Computed values

Calculations on the gas-phase dissociative electron attachment e⁻ + AsPhCl2 → AsCl2⁻ + Ph with PBE0-D3(BJ)//ωB97X-D3(BJ) (remark: not checked against measurements; a ground state's spin is unsure) yield a thermochemical threshold at 0 K of 1.36 eV.
Calculations on oxygen vacancy (V_O) close to the interface between amorphous Al2O3 and amorphous InGa3Zn2O8 (0.7 Å into the amorphous Al2O3 from interface 1, total charge +2, reaction: H in the O vacancy + H on a nearby anion → the vacancy + H2) with HISS + transition-state theory with a kT/h prefactor (remark: one path at one site in one model; not checked against measurements) yield an order of magnitude, log10(k/s⁻¹), of the forward rate with zero-point vibrational energy correction at 125 °C of 3.0, an order of magnitude, log10(k/s⁻¹), of the forward rate with zero-point vibrational energy correction at 400 °C of 7.3, a log10 of the backward rate constant in s⁻¹, including ZPE correction, at 125 °C of 4.3 and a log10 of the backward rate constant in s⁻¹, including ZPE correction, at 400 °C of 8.0.
Calculations on the gas-phase ion-pair formation e⁻ + Cu(acac)(NH3) → Cu(acac)⁻ + NH3⁺ + e⁻ (acac: acetylacetonato) with PBE0-D3(BJ)//ωB97X-D3(BJ) (remark: not checked against measurements) yield a thermochemical threshold at 0 K of 10.80 eV.
With r2SCAN+rVV10, we obtain for a surface O atom (bonded to Ir, and to B of the adsorbate; 0.8 Å above the adsorbate-free surface's top heavy atom) beside intact adsorbed BCl3 on Ir(111), with a quarter layer of O in fcc hollows (2×2) (coverage 0.98 per nm²) (remark: partly dissociated, with a bond stretched by over 18%; a bond of the surface opens) a bond length d(O-Ir) of 2.00 Å and an interatomic distance of the O-B bond (substrate to adsorbate) of 1.33 Å.
Calculations on Gd,Si-codoped polar orthorhombic (Pca2_1) ZrO2 with Gd on 6.25% and Si on 3.12% of the cation sites and compensating vacancies on 1.56% of the O sites (zero stress, single Zr29Gd2SiO63 SQS, single domain, axis 1 ∥ long axis, axis 3 ∥ P (fluorite reference)) with r2SCAN+rVV10 (remark: not checked against measurements) yield an e31 of -0.49 C m⁻², an e32 of -1.26 C m⁻², an e15 of 0.14 C m⁻² and an e24 of 0.89 C m⁻².
Calculations on a Si atom (in H8NSi3; bonded to 2 H and N, and to O of the surface) of the adsorbed product of the step O-H* + SiH3(NSi2H6) → O-SiH2(NSi2H6)* + H2 on a-SiO2 functionalized with OH at 4.1 groups/nm² (areal coverage of 0.69 per square nanometer) with r2SCAN ΔSCF on r2SCAN+rVV10 geometries (remark: its lab check passed, but had no case like this; one small patch, and a learned potential made the glass; the surface is metastable, as it has a lower form; the product may have lower forms) yield a binding energy Eb of the silicon 2p3/2 level with respect to the vacuum level of the surface without adsorbates (calibrated to one measured line) of 107.50 eV, a ΔEB(Si 2p3/2) relative to the substrate line of -1.36 eV, an initial-state contribution to the Si 2p3/2 core-level shift relative to the substrate peak of -1.29 eV and a screening component of the substrate-referenced silicon 2p3/2 binding-energy shift of -0.07 eV.
With GGA-PBEsol, we obtain for 2-atom Ta nucleus on a substrate-free MoS2 monolayer with one S vacancy for every 16 top S sites (lowest-energy isomer identified, without surface reaction) (remark: the same calculation in r2SCAN+rVV10 missed its lab check; each separated part has a vacancy of its own; rests on an intact structure that is metastable against reacting with the surface; the program warned about an electronic state; the flat form isn't level) an energy per atom to break the cluster up completely into isolated adatoms on the surface of -0.37 eV and an E_(N−1) + E1 − EN (adsorbed clusters and isolated adatom) of -0.74 eV.
With r2SCAN-D4//rev-vdW-DF2, we obtain for solid Co(C6H10)(C5H5) (C6H10 has SMILES C=CCCC=C) (molecular crystal, space group Pc, 2 formula units per primitive cell, an ordered model of a disordered crystal) (remark: the same calculation in rev-vdW-DF2 missed its lab check on differences between like compounds) an electronic sublimation energy (no vibrational corrections) of 81.7 kJ/mol, a molar enthalpy of sublimation at T = 298 K, taken as the electronic sublimation energy minus 2RT of 76.7 kJ/mol and a D4 London dispersion contribution to the sublimation energy (no vibrations) of 51.6 kJ/mol.